Al₃BP₄ in Cm, neutral vacancy on the aluminum sublattice (site 2 of 3), supercell size: 32 atoms; PBE+D3(BJ) (remark: doubtful: the cell, or its vacuum, may be too small for this result); net spin magnetisation per cell: 0.969 μB; max. atomic spin moment ms: 0.353 μB
Ge₃Si₁₁ in R3m, neutral vacancy on the germanium sublattice (next to 3 Ge and 1 Si), supercell size: 42 atoms; r2SCAN meta-GGA; net spin magnetisation per cell: 0.022 μB; max. atomic spin moment ms: 0.002 μB
YScN2 in P4/mmm, neutral N interstitial, 32-atom cell; DFT (PBEsol) (remark: doubtful: the cell isn't fully relaxed); net spin magnetisation per cell: 1.073 μB; max. atomic spin moment ms: 0.138 μB
InGaO₃ II, neutral vacancy on the gallium sublattice, supercell size: 30 atoms; PBE+D3(BJ); net spin magnetisation per cell: 3 μB; max. atomic spin moment ms: 0.496 μB
GaSe, tin dopant on a gallium site in a sheet, substituted fraction x = 1/18; DFT (PBEsol) (remark: doubtful); net spin magnetisation per cell: 0.500 μB; max. atomic spin moment ms: 0.051 μB
ZnCo₂S₄ in I4₁/amd, lithium dopant on a zinc site, substituted fraction x = 1/4; DFT (PBEsol) (remark: doubtful: the moment doesn't fit the electron count, so bands are partly filled on this k-mesh); net spin magnetisation per cell: 0.699 μB; max. atomic spin moment ms: 0.063 μB
CdMgCl₄ in I4̄, indium dopant on a cadmium site, substituted fraction x = 1/5; DFT (PBEsol); net spin magnetisation per cell: 1 μB; max. atomic spin moment ms: 0.240 μB
Rb₂PdC₂ in P3̄m1, phosphorus dopant on a carbon site, (0001)-oriented, in-plane biaxial strain of -0.75%, 1 of 12 sites doped; DFT (PBE) (remark: doubtful); net spin magnetisation per cell: 1 μB
NaLiNb₂O₆ in R3, fluorine dopant on an oxygen site (site 2 of 2), with 8.33% fluorine; AM05 (remark: doubtful: the run may have ended in a false, metastable or unconverged electronic or spin state); net spin magnetisation per cell: 0.000 μB; max. atomic spin moment ms: 0.000 μB
K₂TaNbO₆ in P4/mmm, neutral vacancy on the tantalum sublattice, supercell size: 40 atoms; DFT (PBEsol) (remark: doubtful: the moment doesn't fit the electron count, so bands are partly filled on this k-mesh); net spin magnetisation per cell: 4.878 μB; max. atomic spin moment ms: 0.506 μB
B20 CoSi in P213, neutral Si vacancy, 32-atom cell; DFT (PBE) (remark: doubtful: the moment doesn't fit the electron count, so bands are partly filled on this k-mesh); net spin magnetisation per cell: 3.649 μB; max. atomic spin moment ms: 0.373 μB
GaAl2As3 in P3m1, neutral Al vacancy (site 1 of 2), under +1% of biaxial strain in the (0001) plane ({111} on the underlying cubic axes), 54-atom cell; DFT (PBEsol) (remark: doubtful); net spin magnetisation per cell: 0.498 μB; max. atomic spin moment ms: 0.062 μB
Cu₄BN₂Cl in P4/mmm, neutral vacancy on the boron sublattice, supercell size: 32 atoms; WC (remark: doubtful: the moment doesn't fit the electron count, so bands are partly filled on this k-mesh); net spin magnetisation per cell: 2.777 μB; max. atomic spin moment ms: 0.638 μB
Cd₃Al₂SnO₈ in Cm, neutral vacancy on the cadmium sublattice (site 2 of 3), supercell size: 28 atoms; DFT (PBEsol); net spin magnetisation per cell: 2 μB; max. atomic spin moment ms: 0.258 μB
c-BN, zinc dopant on a boron site, substituted fraction x = 1/27; LDA+U (remark: doubtful); net spin magnetisation per cell: 0.409 μB; max. atomic spin moment ms: 0.035 μB
CsRbNaScF₆ in F4̄3m, barium dopant on a cesium site, substituted fraction x = 1/4; DFT (PBEsol) (remark: doubtful: the k-mesh, or the interpolation on it, may be too coarse); net spin magnetisation per cell: 0.926 μB; max. atomic spin moment ms: 0.177 μB